Q: What does r2SCAN on HSE06 geometries give for B on C's site next to F on C's site in 4H-SiC (P63mc) (4H polytype, charge +1, spin 1/2, on the quasi-cubic site of C and the quasi-cubic site of C, about C1 symmetry, nucleus: Si with 4 C at 1.87 to 1.90 Å, 3.12 Å from the atom with the most spin) (remark: this charge is never the stable one; the isotropic part lacks core polarization)?
A: The isotropic ²⁹Si hyperfine parameter A_iso is -91.7 MHz and the b(²⁹Si) (A∥ = a + 2b) is -1.13 MHz.

Q: What does PBEsol on HSE06 geometries give for B on Si's site next to Ge on Si's site in α-quartz SiO2 (P3221) (charge 0, spin 1/2, about C1 symmetry, nucleus: Si with 4 O at 1.61 Å, 4.26 Å from the atom with the most spin) (remark: the isotropic part lacks core polarization)?
A: The isotropic ²⁹Si hyperfine parameter A_iso is -0.05 MHz and the b(²⁹Si) (A∥ = a + 2b) is -0.28 MHz.

Task: estimate the r2SCAN on HSE06 geometries result for Mn on Si's site in diamond cubic Si (Fd-3m) (charge -1, spin 2, about Cs symmetry, nucleus: Si with 3 Si at 2.33 Å and 1 Mn at 2.43 Å, 2.43 Å from the atom with the most spin) (remark: may be spin-contaminated; the isotropic part lacks core polarization).
Answer: isotropic ²⁹Si hyperfine parameter A_iso 17.5 MHz and b(²⁹Si) (A∥ = a + 2b) -0.92 MHz

Q: What does DD-PBE0 on HSE06 geometries give for phosphorus replacing silicon neighboring a nitrogen vacancy (P(Si)–V(N)) in β-Si₃N₄ (charge +1, spin 1/2, on the N site with 3 Si at a mean 1.74 Å, about C1 symmetry, nucleus: Si with 4 N at 1.73 Å, 5.89 Å from the atom with the most spin) (remark: this charge is never the stable one; the isotropic part lacks core polarization)?
A: The isotropic ²⁹Si hyperfine parameter A_iso is -16.2 MHz and the b(²⁹Si) (A∥ = a + 2b) is -1.58 MHz.